Task: estimate the DD-PBE0 result for one Cl atom replacing one O atom in a-InGaZnO<sub>4</sub> at a reduced density of 5.53 g/cm³ (O site, d(O–In) = 2.14, 2.18, 2.25, 2.26 Å in the pristine structure) (remark: a learned potential made the glass; not checked against measurements; one site in one model; the ion has left its site, so it's more like an interstitial near a neutral vacancy).
Answer: E<sub>c</sub> − ε(1+/1-) 0.01 eV